r2SCAN + T-matrix and Boltzmann transport run on 4H-SiC (space group P63mc, No. 186), Te_C, 4H, C(k) site, q = +2, defect concentration 1×10²⁰ cm⁻³, free-carrier scattering neglected (remark: this method missed its lab check on dopants that give free carriers; the defect's scattering is probably a little low) finished: mean phonon-defect scattering rate from the force-constant change alone (2 THz) = 0.095 ns⁻¹, mean phonon-defect scattering rate from the force-constant change alone (3 THz) = 0.55 ns⁻¹, mean phonon-defect scattering rate from the force-constant change alone (4 THz) = 2.2 ns⁻¹, mean phonon-defect scattering rate from the force-constant change alone (6 THz) = 95 ns⁻¹, mean phonon-defect scattering rate from the force-constant change alone (8 THz) = 130 ns⁻¹, mean phonon-defect scattering rate from the force-constant change alone (12 THz) = 110 ns⁻¹
PBEsol (partly with r2SCAN force constants) + T-matrix and Boltzmann transport run on zinc-blende Ge0.5Si0.5, Ni_Si, ordered cell, neutral defect density 1e20 cm⁻³ (remark: the same calculation in r2SCAN missed its lab check; rough, as its electronic state depends on the k-points; the real, disordered material conducts heat much less well; the force constants are rough; sensitive to a small gap between the defect's levels) finished: mean phonon-defect scattering rate from the force-constant change alone (0.5 THz) = 1.5 ns⁻¹, mean phonon-defect scattering rate from the force-constant change alone (1 THz) = 380 ns⁻¹, mean phonon-defect scattering rate from the force-constant change alone (1.5 THz) = 220 ns⁻¹, mean phonon-defect scattering rate from the force-constant change alone (2 THz) = 54 ns⁻¹, mean phonon-defect scattering rate from the force-constant change alone (3 THz) = 91 ns⁻¹, mean phonon-defect scattering rate from the force-constant change alone (4 THz) = 86 ns⁻¹
HSE06 (partly with r2SCAN force constants) + T-matrix and Boltzmann transport run on zinc-blende InP (space group F-43m), interstitial O, neutral, 1e20 defects/cm³ (remark: the same calculation in r2SCAN missed its lab check; rough, as an atom is too loosely held to be harmonic) finished: mean phonon-defect scattering rate from the force-constant change alone (0.5 THz) = 0.036 ns⁻¹, mean phonon-defect scattering rate from the force-constant change alone (1 THz) = 11 ns⁻¹, mean phonon-defect scattering rate from the force-constant change alone (1.5 THz) = 23 ns⁻¹, mean phonon-defect scattering rate from the force-constant change alone (2 THz) = 46 ns⁻¹, mean phonon-defect scattering rate from the force-constant change alone (3 THz) = 35 ns⁻¹
HSE06 (partly with r2SCAN force constants) + T-matrix and Boltzmann transport run on cubic BAs, Al_B, electrically neutral, 1x10^20 defects/cc (remark: the same calculation in r2SCAN missed its lab check) finished: mean phonon-defect scattering rate from the force-constant change alone (1.5 THz) = 0.15 ns⁻¹, mean phonon-defect scattering rate from the force-constant change alone (2 THz) = 0.53 ns⁻¹, mean phonon-defect scattering rate from the force-constant change alone (3 THz) = 4.0 ns⁻¹, mean phonon-defect scattering rate from the force-constant change alone (4 THz) = 47 ns⁻¹, mean phonon-defect scattering rate from the force-constant change alone (6 THz) = 62 ns⁻¹, mean phonon-defect scattering rate from the force-constant change alone (8 THz) = 28 ns⁻¹
HSE06 (partly with r2SCAN force constants) + T-matrix and Boltzmann transport run on C (space group Fd-3m), Zn on C's site, charge -2, no free-carrier scattering, 1e20 defects/cm³ (remark: the same calculation in r2SCAN missed its lab check on dopants that give free carriers; from a small supercell, whose images affect the defect strongly) finished: mean phonon-defect scattering rate from the force-constant change alone (4 THz) = 0.14 ns⁻¹, mean phonon-defect scattering rate from the force-constant change alone (6 THz) = 0.76 ns⁻¹, mean phonon-defect scattering rate from the force-constant change alone (8 THz) = 2.7 ns⁻¹, mean phonon-defect scattering rate from the force-constant change alone (12 THz) = 25 ns⁻¹, mean phonon-defect scattering rate from the force-constant change alone (16 THz) = 190 ns⁻¹, mean phonon-defect scattering rate from the force-constant change alone (24 THz) = 98 ns⁻¹
r2SCAN + T-matrix and Boltzmann transport run on 2H-AlN, Ca_Al, charge state -1, free-carrier scattering neglected, defect concentration 1 × 10²⁰ cm⁻³ (remark: this method missed its lab check on dopants that give free carriers; the defect's scattering is probably a little low) finished: mean phonon-defect scattering rate from the force-constant change alone (2 THz) = 0.68 ns⁻¹, mean phonon-defect scattering rate from the force-constant change alone (3 THz) = 4.6 ns⁻¹, mean phonon-defect scattering rate from the force-constant change alone (4 THz) = 27 ns⁻¹, mean phonon-defect scattering rate from the force-constant change alone (6 THz) = 200 ns⁻¹, mean phonon-defect scattering rate from the force-constant change alone (8 THz) = 90 ns⁻¹, mean phonon-defect scattering rate from the force-constant change alone (12 THz) = 40 ns⁻¹
HSE06 (partly with r2SCAN force constants) + T-matrix and Boltzmann transport run on α-Al2O3 (space group R-3c, No. 167), P_O, 1 × 10²⁰ cm⁻³ neutral defects, each with 1 unpaired spin (remark: the same calculation in r2SCAN missed its lab check; leaves out scattering by the defect's spin or reorientation) finished: mean phonon-defect scattering rate from the force-constant change alone (2 THz) = 1.3 ns⁻¹, mean phonon-defect scattering rate from the force-constant change alone (3 THz) = 8.0 ns⁻¹, mean phonon-defect scattering rate from the force-constant change alone (4 THz) = 37 ns⁻¹, mean phonon-defect scattering rate from the force-constant change alone (6 THz) = 200 ns⁻¹, mean phonon-defect scattering rate from the force-constant change alone (8 THz) = 180 ns⁻¹, mean phonon-defect scattering rate from the force-constant change alone (12 THz) = 190 ns⁻¹
r2SCAN + T-matrix and Boltzmann transport run on monoclinic Ga2O3, As_O, 3-fold O site (bonded to 2 tetrahedral Ga), q = +1, without phonon–carrier scattering, defect density 1e20 cm⁻³ (remark: this method missed its lab check on dopants that give free carriers; the defect's scattering is probably a little low) finished: mean phonon-defect scattering rate from the force-constant change alone (1.5 THz) = 3.3 ns⁻¹, mean phonon-defect scattering rate from the force-constant change alone (2 THz) = 68 ns⁻¹, mean phonon-defect scattering rate from the force-constant change alone (3 THz) = 98 ns⁻¹, mean phonon-defect scattering rate from the force-constant change alone (4 THz) = 120 ns⁻¹, mean phonon-defect scattering rate from the force-constant change alone (6 THz) = 110 ns⁻¹
PBEsol (partly with r2SCAN force constants) + T-matrix and Boltzmann transport run on c-BN, Ta_B, neutral charge state, spin moment 2 μB, defect density 1×10²⁰ cm⁻³ (remark: the same calculation in r2SCAN missed its lab check; leaves out scattering by the defect's spin or reorientation; rough, as a distortion around the defect is nearly unstable; the force constants are rough) finished: mean phonon-defect scattering rate from the force-constant change alone (3 THz) = 460 ns⁻¹, mean phonon-defect scattering rate from the force-constant change alone (4 THz) = 340 ns⁻¹, mean phonon-defect scattering rate from the force-constant change alone (6 THz) = 58 ns⁻¹, mean phonon-defect scattering rate from the force-constant change alone (8 THz) = 63 ns⁻¹, mean phonon-defect scattering rate from the force-constant change alone (12 THz) = 130 ns⁻¹, mean phonon-defect scattering rate from the force-constant change alone (16 THz) = 140 ns⁻¹
r2SCAN + T-matrix and Boltzmann transport run on zinc-blende BP (space group F-43m), Ge on P's site, charge -1, no free-carrier scattering, 1e20 defects/cm³ (remark: this method missed its lab check on dopants that give free carriers) finished: mean phonon-defect scattering rate from the force-constant change alone (1.5 THz) = 0.0019 ns⁻¹, mean phonon-defect scattering rate from the force-constant change alone (2 THz) = 0.0059 ns⁻¹, mean phonon-defect scattering rate from the force-constant change alone (3 THz) = 0.029 ns⁻¹, mean phonon-defect scattering rate from the force-constant change alone (4 THz) = 0.11 ns⁻¹, mean phonon-defect scattering rate from the force-constant change alone (6 THz) = 1.6 ns⁻¹, mean phonon-defect scattering rate from the force-constant change alone (8 THz) = 14 ns⁻¹
r2SCAN + T-matrix and Boltzmann transport run on wurtzite InN, As_In, charge state +2, free-carrier scattering neglected, defect concentration 1 × 10²⁰ cm⁻³ (remark: this method missed its lab check on dopants that give free carriers; the defect's scattering is probably a little low) finished: mean phonon-defect scattering rate from the force-constant change alone (0.5 THz) = 0.0089 ns⁻¹, mean phonon-defect scattering rate from the force-constant change alone (1 THz) = 0.15 ns⁻¹, mean phonon-defect scattering rate from the force-constant change alone (1.5 THz) = 0.91 ns⁻¹, mean phonon-defect scattering rate from the force-constant change alone (2 THz) = 3.9 ns⁻¹, mean phonon-defect scattering rate from the force-constant change alone (3 THz) = 38 ns⁻¹, mean phonon-defect scattering rate from the force-constant change alone (4 THz) = 51 ns⁻¹
HSE06 (partly with r2SCAN force constants) + T-matrix and Boltzmann transport run on cubic GaAs, P_As, electrically neutral, 1x10^20 defects/cc (remark: the same calculation in r2SCAN missed its lab check) finished: mean phonon-defect scattering rate from the force-constant change alone (0.5 THz) = 0.00033 ns⁻¹, mean phonon-defect scattering rate from the force-constant change alone (1 THz) = 0.0066 ns⁻¹, mean phonon-defect scattering rate from the force-constant change alone (1.5 THz) = 0.057 ns⁻¹, mean phonon-defect scattering rate from the force-constant change alone (2 THz) = 0.61 ns⁻¹, mean phonon-defect scattering rate from the force-constant change alone (3 THz) = 3.8 ns⁻¹, mean phonon-defect scattering rate from the force-constant change alone (4 THz) = 0.046 ns⁻¹
HSE06 (partly with r2SCAN force constants) + T-matrix and Boltzmann transport run on MgO (space group Fm-3m), Br on O's site, charge +1, no free-carrier scattering, 1e20 defects/cm³ (remark: the same calculation in r2SCAN missed its lab check on dopants that give free carriers; the defect's scattering is probably a little low) finished: mean phonon-defect scattering rate from the force-constant change alone (2 THz) = 0.17 ns⁻¹, mean phonon-defect scattering rate from the force-constant change alone (3 THz) = 1.2 ns⁻¹, mean phonon-defect scattering rate from the force-constant change alone (4 THz) = 5.2 ns⁻¹, mean phonon-defect scattering rate from the force-constant change alone (6 THz) = 83 ns⁻¹, mean phonon-defect scattering rate from the force-constant change alone (8 THz) = 220 ns⁻¹, mean phonon-defect scattering rate from the force-constant change alone (12 THz) = 240 ns⁻¹
PBEsol (partly with r2SCAN force constants) + T-matrix and Boltzmann transport run on ZnInGaO4 (space group R3m, No. 160), Cr_Zn, ordered model, q = +2, spin moment 2 μB, without phonon-carrier scattering, n_def = 1×10²⁰ cm⁻³ (remark: the same calculation in r2SCAN missed its lab check on dopants that give free carriers; the defect's scattering is probably a little low; leaves out scattering by the defect's spin or reorientation; the real, disordered material conducts heat much less well) finished: mean phonon-defect scattering rate from the force-constant change alone (0.5 THz) = 0.026 ns⁻¹, mean phonon-defect scattering rate from the force-constant change alone (1 THz) = 0.43 ns⁻¹, mean phonon-defect scattering rate from the force-constant change alone (1.5 THz) = 2.9 ns⁻¹, mean phonon-defect scattering rate from the force-constant change alone (2 THz) = 24 ns⁻¹, mean phonon-defect scattering rate from the force-constant change alone (3 THz) = 36 ns⁻¹, mean phonon-defect scattering rate from the force-constant change alone (4 THz) = 63 ns⁻¹
PBEsol (partly with r2SCAN force constants) + T-matrix and Boltzmann transport run on beta-Si3N4, Y_Si, charge state -1, free-carrier scattering neglected, defect concentration 1 × 10²⁰ cm⁻³ (remark: the same calculation in r2SCAN missed its lab check on dopants that give free carriers; the defect's scattering is probably a little low; this method makes the pure crystal's conductivity far too high) finished: mean phonon-defect scattering rate from the force-constant change alone (2 THz) = 5.1 ns⁻¹, mean phonon-defect scattering rate from the force-constant change alone (3 THz) = 58 ns⁻¹, mean phonon-defect scattering rate from the force-constant change alone (4 THz) = 220 ns⁻¹, mean phonon-defect scattering rate from the force-constant change alone (6 THz) = 230 ns⁻¹, mean phonon-defect scattering rate from the force-constant change alone (8 THz) = 190 ns⁻¹, mean phonon-defect scattering rate from the force-constant change alone (12 THz) = 120 ns⁻¹
r2SCAN + T-matrix and Boltzmann transport run on α-Ge, F_i, charge state -1, free-carrier scattering neglected, defect concentration 1 × 10²⁰ cm⁻³ (remark: this method missed its lab check on dopants that give free carriers) finished: mean phonon-defect scattering rate from the force-constant change alone (0.5 THz) = 0.0051 ns⁻¹, mean phonon-defect scattering rate from the force-constant change alone (1 THz) = 0.099 ns⁻¹, mean phonon-defect scattering rate from the force-constant change alone (1.5 THz) = 1.2 ns⁻¹, mean phonon-defect scattering rate from the force-constant change alone (2 THz) = 52 ns⁻¹, mean phonon-defect scattering rate from the force-constant change alone (3 THz) = 24 ns⁻¹, mean phonon-defect scattering rate from the force-constant change alone (4 THz) = 6.3 ns⁻¹
PBEsol (partly with r2SCAN force constants) + T-matrix and Boltzmann transport run on monoclinic HfO2 (space group P21/c, No. 14), H_O, O_3c site, defect charge -1, off-site relaxation of H, n_def = 1×10²⁰ cm⁻³, without scattering by free carriers (remark: the same calculation in r2SCAN missed its lab check on dopants that give free carriers; the defect's scattering is probably a little low; the change in the bonds probably reaches beyond the atoms calculated; the host's anharmonic force constants fit less well than usual; rough, as an atom is too loosely held to be harmonic) finished: mean phonon-defect scattering rate from the force-constant change alone (1.5 THz) = 12 ns⁻¹, mean phonon-defect scattering rate from the force-constant change alone (2 THz) = 81 ns⁻¹, mean phonon-defect scattering rate from the force-constant change alone (3 THz) = 65 ns⁻¹, mean phonon-defect scattering rate from the force-constant change alone (4 THz) = 67 ns⁻¹, mean phonon-defect scattering rate from the force-constant change alone (6 THz) = 76 ns⁻¹, mean phonon-defect scattering rate from the force-constant change alone (8 THz) = 100 ns⁻¹
PBEsol (partly with r2SCAN force constants) + T-matrix and Boltzmann transport run on hexagonal GaN, F_N, neutral, off-site F, vacancy–interstitial-like, defect concentration 1×10²⁰ cm⁻³ (remark: the same calculation in r2SCAN missed its lab check) finished: mean phonon-defect scattering rate from the force-constant change alone (1 THz) = 0.62 ns⁻¹, mean phonon-defect scattering rate from the force-constant change alone (1.5 THz) = 6.1 ns⁻¹, mean phonon-defect scattering rate from the force-constant change alone (2 THz) = 120 ns⁻¹, mean phonon-defect scattering rate from the force-constant change alone (3 THz) = 83 ns⁻¹, mean phonon-defect scattering rate from the force-constant change alone (4 THz) = 51 ns⁻¹, mean phonon-defect scattering rate from the force-constant change alone (6 THz) = 67 ns⁻¹
HSE06 (partly with r2SCAN force constants) + T-matrix and Boltzmann transport run on tetragonal GeO2, Sb_Ge, charge state +1, free-carrier scattering neglected, defect concentration 1 × 10²⁰ cm⁻³ (remark: the same calculation in r2SCAN missed its lab check on dopants that give free carriers; the defect's scattering is probably a little low) finished: mean phonon-defect scattering rate from the force-constant change alone (1.5 THz) = 0.059 ns⁻¹, mean phonon-defect scattering rate from the force-constant change alone (2 THz) = 0.17 ns⁻¹, mean phonon-defect scattering rate from the force-constant change alone (3 THz) = 0.85 ns⁻¹, mean phonon-defect scattering rate from the force-constant change alone (4 THz) = 3.7 ns⁻¹, mean phonon-defect scattering rate from the force-constant change alone (6 THz) = 15 ns⁻¹, mean phonon-defect scattering rate from the force-constant change alone (8 THz) = 23 ns⁻¹
r2SCAN + T-matrix and Boltzmann transport run on bixbyite In2O3, Rh_In, In position of site symmetry S6, charge state 0, defect density 1E20/cm³ (remark: this method missed its lab check) finished: mean phonon-defect scattering rate from the force-constant change alone (0.5 THz) = 0.0086 ns⁻¹, mean phonon-defect scattering rate from the force-constant change alone (1 THz) = 0.11 ns⁻¹, mean phonon-defect scattering rate from the force-constant change alone (1.5 THz) = 0.49 ns⁻¹, mean phonon-defect scattering rate from the force-constant change alone (2 THz) = 1.5 ns⁻¹, mean phonon-defect scattering rate from the force-constant change alone (3 THz) = 19 ns⁻¹, mean phonon-defect scattering rate from the force-constant change alone (4 THz) = 28 ns⁻¹
PBEsol (partly with r2SCAN force constants) + T-matrix and Boltzmann transport run on zinc-blende AlAs (space group F-43m, No. 216), C_Al, charge state +1, free-carrier scattering neglected, defect concentration 1 × 10²⁰ cm⁻³ (remark: the same calculation in r2SCAN missed its lab check on dopants that give free carriers; the defect's scattering is probably a little low) finished: mean phonon-defect scattering rate from the force-constant change alone (0.5 THz) = 0.0072 ns⁻¹, mean phonon-defect scattering rate from the force-constant change alone (1 THz) = 0.19 ns⁻¹, mean phonon-defect scattering rate from the force-constant change alone (1.5 THz) = 2.0 ns⁻¹, mean phonon-defect scattering rate from the force-constant change alone (2 THz) = 20 ns⁻¹, mean phonon-defect scattering rate from the force-constant change alone (3 THz) = 110 ns⁻¹, mean phonon-defect scattering rate from the force-constant change alone (4 THz) = 110 ns⁻¹
HSE06 (partly with r2SCAN force constants) + T-matrix and Boltzmann transport run on zinc-blende InAs (space group F-43m), Ge on In's site, charge +1, no free-carrier scattering, 1e20 defects/cm³ (remark: the same calculation in r2SCAN missed its lab check on dopants that give free carriers; the defect's scattering is probably a little low) finished: mean phonon-defect scattering rate from the force-constant change alone (0.5 THz) = 0.015 ns⁻¹, mean phonon-defect scattering rate from the force-constant change alone (1 THz) = 0.45 ns⁻¹, mean phonon-defect scattering rate from the force-constant change alone (1.5 THz) = 10 ns⁻¹, mean phonon-defect scattering rate from the force-constant change alone (2 THz) = 38 ns⁻¹
HSE06 (partly with r2SCAN force constants) + T-matrix and Boltzmann transport run on Si-I, C_i, net charge +1, 1 unpaired e⁻, 1E20 defects/cc, free-carrier scattering omitted (remark: the same calculation in r2SCAN missed its lab check on dopants that give free carriers; leaves out scattering by the defect's spin or reorientation; from a small supercell, whose images affect the defect strongly) finished: mean phonon-defect scattering rate from the force-constant change alone (1 THz) = 0.42 ns⁻¹, mean phonon-defect scattering rate from the force-constant change alone (1.5 THz) = 3.0 ns⁻¹, mean phonon-defect scattering rate from the force-constant change alone (2 THz) = 20 ns⁻¹, mean phonon-defect scattering rate from the force-constant change alone (3 THz) = 110 ns⁻¹, mean phonon-defect scattering rate from the force-constant change alone (4 THz) = 100 ns⁻¹, mean phonon-defect scattering rate from the force-constant change alone (6 THz) = 85 ns⁻¹
PBEsol (partly with r2SCAN force constants) + T-matrix and Boltzmann transport run on zinc-blende GaP, vanadium substitutional on Ga, neutral charge state, spin moment 2 μB, defect density 1×10²⁰ cm⁻³ (remark: the same calculation in r2SCAN missed its lab check; leaves out scattering by the defect's spin or reorientation; from a small supercell, whose images affect the defect strongly) finished: mean phonon-defect scattering rate from the force-constant change alone (0.5 THz) = 0.011 ns⁻¹, mean phonon-defect scattering rate from the force-constant change alone (1 THz) = 0.21 ns⁻¹, mean phonon-defect scattering rate from the force-constant change alone (1.5 THz) = 1.4 ns⁻¹, mean phonon-defect scattering rate from the force-constant change alone (2 THz) = 6.8 ns⁻¹, mean phonon-defect scattering rate from the force-constant change alone (3 THz) = 27 ns⁻¹